{"compound": "sodium cobalt oxide Na2Co5O10", "space_group": "P21/m", "method": "r2SCAN+U+rVV10", "shear modulus [GPa]": 44, "Young's modulus [GPa]": 113}
{"compound": "K2BiSbTe4", "space_group": "R-3m", "method": "r2SCAN", "shear modulus [GPa]": 17, "Young's modulus [GPa]": 42}
{"compound": "V2CH2", "space_group": "P-3m1", "method": "r2SCAN", "shear modulus [GPa]": 141, "Young's modulus [GPa]": 351}
{"compound": "V4Al2CN", "space_group": "P-3m1", "method": "r2SCAN", "shear modulus [GPa]": 138, "Young's modulus [GPa]": 333}
{"compound": "strontium yttrium zirconium nitride SrY2Zr6N9", "space_group": "C2/m", "method": "r2SCAN", "shear modulus [GPa]": 150, "Young's modulus [GPa]": 366}
{"compound": "MgAl2Te2S2", "space_group": "P-3m1", "method": "r2SCAN+rVV10", "shear modulus [GPa]": 19, "Young's modulus [GPa]": 48}
{"compound": "Be3Ga2Si6O18", "space_group": "P6/mcc", "method": "PBEsol", "shear modulus [GPa]": 66, "Young's modulus [GPa]": 177}
{"compound": "strontium aluminum silicide Sr3Al10Si2", "space_group": "C2/m", "method": "r2SCAN", "shear modulus [GPa]": 32, "Young's modulus [GPa]": 83}
{"compound": "titanium nitride Ti8N7", "space_group": "Fm-3m", "method": "r2SCAN", "shear modulus [GPa]": 153, "Young's modulus [GPa]": 386}
{"compound": "Fe5SiB2", "space_group": "I4/mcm", "method": "r2SCAN", "shear modulus [GPa]": 126, "Young's modulus [GPa]": 314}
{"compound": "calcium hexaboride (CaB6)", "space_group": "Pm-3m", "method": "r2SCAN", "shear modulus [GPa]": 92.3, "Young's modulus [GPa]": 231, "experiment": "Young's modulus 451.11 GPa (293 K)"}
{"compound": "magnesium indium gallium telluride MgInGaTe4", "space_group": "I-4", "method": "r2SCAN+rVV10", "shear modulus [GPa]": 16, "Young's modulus [GPa]": 42}
{"compound": "SnGe3(SeO3)8", "space_group": "P-1", "method": "r2SCAN+rVV10", "shear modulus [GPa]": 26, "Young's modulus [GPa]": 65}
{"compound": "silver antimony selenide (AgSbSe2)", "space_group": "R-3m", "method": "r2SCAN+rVV10", "shear modulus [GPa]": 24, "Young's modulus [GPa]": 64}
{"compound": "lithium magnesium zinc nitride Li4MgZn3N4", "space_group": "P-43m", "method": "r2SCAN", "shear modulus [GPa]": 92, "Young's modulus [GPa]": 221}
{"compound": "Ta2Ni3Pd3", "space_group": "P21/m", "method": "r2SCAN", "shear modulus [GPa]": 95, "Young's modulus [GPa]": 252}